Calculated properties

## amorphous Ga-Zn-O with Ga:Zn = 1:1, O atom (neighbours Ga at 1.85 Å (which has 4 O), Ga at 1.92 Å (4 O), Ga at 2.01 Å (5 O), Zn at 2.22 Å (4 O); 2.58 Å from the defect) at an O vacancy (charge +2; the missing O was bonded to 1 Ga and 3 Zn; nearest metals Ga at 2.1 Å, Zn at 2.2 Å, Zn at 2.2 Å, Zn at 2.2 Å and Ga at 3.0 Å)
LAK ΔSCF on r2SCAN geometries results
remark: not checked against measurements; a learned potential made the glass; includes a lasting rearrangement of the glass; without the cell's charged background, about 0.2 eV higher per unit of positive charge
O 1s chemical shift in binding energy, referenced to the average of all O sites in the defect-free film: 0.71 eV

## O-precovered Ru(0001) (0.25 ML, hcp sites, 2×2), O atom (bonded to C and Al, and to Ru of the surface) of intact adsorbed AlMe2(OiPr), coverage 0.99 × 10¹⁴ cm⁻²
r2SCAN ΔSCF on r2SCAN+rVV10 geometries results
remark: not checked against measurements
core-level O 1s binding-energy shift (relative to O bonded to C and Al in gaseous AlMe2(OiPr), after adding the adsorbate-free surface's work function): -0.87 eV
initial-state part of the O 1s shift (relative to O bonded to C and Al in gaseous AlMe2(OiPr), after adding the adsorbate-free surface's work function): 1.80 eV
final-state (screening) part of the O 1s shift (relative to O bonded to C and Al in gaseous AlMe2(OiPr), after adding the adsorbate-free surface's work function): -2.67 eV

## monoclinic ZnGaInO4 [P2/m], (Si(Ga) + Si(Ga)) complex, Ga and Zn ordered in rows, charge +2, atom: O with 1 Si at 1.63 Å and 2 Zn at 2.00 Å, 1.6 Å from the defect
PBEsol ΔSCF on r2SCAN geometries results
remark: such values missed their lab check
O 1s core-level shift relative to the same site in the perfect crystal: 1.09 eV
O 1s binding energy minus its site-averaged value in the defect-free lattice: 1.19 eV

## amorphous In-Ga-Zn oxide (In:Ga:Zn = 3:1:1), O atom (of a hydroxyl; neighbours In at 2.14 Å (which has 4 O), In at 2.25 Å (6 O), In at 2.40 Å (6 O); H at 0.990 Å; 0.99 Å from the defect) at interstitial H (charge +1; as a hydroxyl; nearest metals In at 2.6 Å, In at 2.7 Å, In at 2.8 Å, Ga at 2.8 Å and In at 3.0 Å)
r2SCAN ΔSCF results
remark: a learned potential made the glass; without the cell's charged background, about 0.2 eV higher per unit of positive charge
O 1s chemical shift in binding energy, referenced to the average of all O sites in the defect-free film: 1.72 eV